{"compound": "Ga1 Sb1", "space_group": "F-43m, #216", "system": "in shear on (111) along [11-2], other stresses relaxed", "method": "DFT (r2SCAN)", "initial shear modulus [GPa]": 28.6}